DFT results

SnCdSrSe4 (space group No. 40)
functional: r²SCAN+rVV10
lattice thermal conductivity along the least conductive direction at 300 K (BTE, r2SCAN): 0.83 W/mK
proportion of κ_lat due to interband phonon tunnelling at 300 K (r2SCAN with vdW interactions): 11 %
r2SCAN+vdW average phonon linewidth-to-frequency ratio at 300 K: 2.6 %
κL anisotropy (max/min) at 300 K from the r²SCAN phonon BTE: 1.51
phonon mean free path at 50% cumulative lattice thermal conductivity at 300 K (BTE, r2SCAN): 33.5 nm
κL (avg., isotopically pure, 300 K, r2SCAN-BTE): 1.02 W/mK